DFT results

compound  space group  system  functional  remark  result
GaAl3N4 (gallium aluminum nitride)  No. 31  Ho substituting for Ga (Ho_Ga)  r2SCAN with HSE06 band edges  -  zero phonon line (electron capture at charge +1) 4.64 eV; relaxation energy (electron capture at charge +1) 0.61 eV; mean phonon energy (electron capture at charge +1) 70 meV; lower bound on the Huang Rhys factor (electron capture at charge +1) 8.7; classical barrier to nonradiative capture (electron capture at charge +1) 6.68 eV; emission peak if radiative (electron capture at charge +1) 4.03 eV
Ba5Nb2O9(O2)  C2/c  (11-1) surface, ending in O over Ba3O4  DFT-r2SCAN  -  tensile surface stress averaged over directions 0.7 N/m
MgO (magnesium oxide)  -  vacancy–Li defect pair (V_O–Li_Mg)  PBE0  -  binding energy (positive if they attract) (Li_Mg(-1) + v_O(+2) → Li_Mg–v_O(+1)) 1.40 eV; binding energy (positive if they attract) (Li_Mg(-1) + v_O(+1) → Li_Mg–v_O(0)) 0.72 eV; binding energy (positive if they attract) (Li_Mg(-1) + v_O(0) → Li_Mg–v_O(-1)) 0.04 eV
orthorhombic SiP2  Pbam  O on P's site, site 4g at 0.17 0.3 0  DFT-HSE06  -  transition level above valence band (+1/0) 1.11 eV; transition level below conduction band (+1/0) 0.77 eV; transition level above valence band (0/-1) 1.52 eV; transition level below conduction band (0/-1) 0.36 eV
Ca(SCN)2 (calcium thiocyanate)  No. 15  S-on-N antisite (S_N), in equilibrium with the phases into which the crystal would decompose  r2SCAN with HSE06 band edges  -  formation energy with Fermi level in mid gap 2.24 eV
CrO (chromium(II) oxide)  No. 66  (1 1 1) surface, O-terminated, with 2 Cr beneath  r2SCAN+U  -  filled surface states above valence top 0.17 eV; empty surface states below conduction bottom 0.18 eV; tensile surface stress averaged over directions 0.0 N/m
(0001)-oriented PdCaTeO6 surface  No. 163  terminated by half a plane of Ca, with 3 O beneath, from the bulk band edges  DFT-HSE06  -  ionization potential 5.98 eV
Dy2Ni3B6 (dysprosium nickel boride)  No. 65  (0 1 0) surface, terminated by half a plane of Dy, with Dy beneath  DFT-r2SCAN  -  work function 2.94 eV
(0 1 0)-oriented CaGe2O5 surface  No. 2  O-terminated, with CaGeO beneath, from the bulk band edges  DFT-r2SCAN  -  ionization potential 6.97 eV
Heusler Ru2TiSn  Fm-3m  Ga on Sn's site, in the growth that favours it most  r2SCAN with HSE06 band edges  Its formation energy is below zero at every Fermi level, so either the crystal takes up this defect in bulk, or a competing phase that would limit it isn't listed  formation energy with Fermi level in mid gap -0.87 eV
In4GeS4  Pa-3  -  DFT-r2SCAN  -  energy above hull 0.0 meV/atom; cohesive energy 3.45 eV/atom; density 4.71 g/cm³
Rb2CeBr8  C2/m  -  r2SCAN+rVV10  -  formation energy -1.50 eV/atom
Ba-Sr-Zn compound BaSrZn  No. 107  (1 0 1) surface, terminated by half a plane of Sr, with Ba beneath  DFT-r2SCAN  -  work function 2.46 eV
PdB2O4  No. 122  S substituting for O (S_O), site 16e at 0.07 0.66 0.25, in the growth that favours it most  r2SCAN with HSE06 band edges  -  formation energy with Fermi level at valence band top (charge +1) 3.32 eV; formation energy with Fermi level at valence band top (charge 0) 4.36 eV
Ca6GaN5 (calcium gallium nitride)  No. 193  Ga vacancy (V_Ga)  r2SCAN with HSE06 band edges  -  unpaired electrons (charge +3) 0.00; unpaired electrons (charge +2) 1
Hf2Si0.25Ga0.75  I4/mcm  random alloy  DFT-r2SCAN  -  mean nearest neighbour distances (Hf–Si) 2.82 Å; mean nearest neighbour distances (Hf–Ga) 2.84 Å; mean nearest neighbour distances (Si–Si) 2.60 Å; mean nearest neighbour distances (Si–Ga) 2.62 Å; mean nearest neighbour distances (Ga–Ga) 2.63 Å